r²SCAN predicts that MgCu2SiTe2S2 (space group Pmn2_1) (remark: doubtful) has a hole mass (harmonic mean over directions) of 0.727 m_e.

r²SCAN gives Y2VAsO8 (space group I-4) (remark: doubtful) a hole mass (harmonic mean over directions) of 2.580 m_e.

r2SCAN+D3(BJ) gives HfSeH2 (space group R-3m) a hole mass (harmonic mean over directions) of 0.586 m_e.

r2SCAN+rVV10 gives BaSrTi2O6 (BST50) (space group P4mm) (remark: doubtful) a hole mass (harmonic mean over directions) of 1.181 m_e.

PBEsol predicts that BaSrH2Br4 (space group Pm) has a hole mass (harmonic mean over directions) of 3.028 m_e, a shear modulus (Hill average) of 9.36 GPa, a Young's modulus (Hill average) of 24.49 GPa, a highest zone-centre vibration of the computed cell of 4025 cm⁻¹, an energy of mixing from BaHBr2 and SrHBr2 in the Pm structure of -0.684 meV/atom and a Poisson's ratio (Hill average) of 0.308.

HISS gives VAlO3 (space group P2_1/m) (remark: not the ground state; doubtful) a hole mass (harmonic mean over directions) of 2.792 m_e.

r²SCAN gives L-LiTa3O8 (remark: doubtful) a hole mass (harmonic mean over directions) of 2.192 m_e.

rVV10 gives NbSe2Cl2 (space group P-1) a hole mass (harmonic mean over directions) of 2.128 m_e.

r2SCAN+D3(BJ) predicts that a 2D sheet of ZrSnSe4 (space group Cmc2_1) (2 monolayers) has a hole mass (harmonic mean over directions) of 0.451 m_e.

r²SCAN gives BaAu2SiS2Se2 (space group P21212) a hole mass (harmonic mean over directions) of 0.495 m_e and a median energy of the optical transitions of 5.552 eV.

SOGGA gives MgCdTe2 (space group Cm) a hole mass (harmonic mean over directions) of 0.281 m_e.

LDA predicts that a sheet of Mg2Al2Se3Te2 (space group P-3m1) (2 layers) has a hole mass (harmonic mean over directions) of 0.599 m_e.

mTASK predicts that BaSnS3 (space group C2/m) has a hole mass (harmonic mean over directions) of 1.307 m_e and a median energy of the optical transitions of 7.998 eV.

r2SCAN+D3(BJ) predicts that Ca2HfThBr12 (space group Pmm2) has a hole mass (harmonic mean over directions) of 1.054 m_e, a shear modulus (Hill average) of 12.33 GPa, a Young's modulus (Hill average) of 31.66 GPa, an energy of mixing from CaThBr6 and CaHfBr6 in the Pmma structure of 15.72 meV/atom and a Poisson's ratio (Hill average) of 0.284.

PBEsol gives Y3LuS3O4 (space group Amm2) a hole mass (harmonic mean over directions) of 0.852 m_e and an energy of mixing from Y4S3O4 and Lu4S3O4 in the Amm2 structure of -2.616 meV/atom.

revTPSS gives Mg2GeSiO6 (space group Cc) a hole mass (harmonic mean over directions) of 2.308 m_e.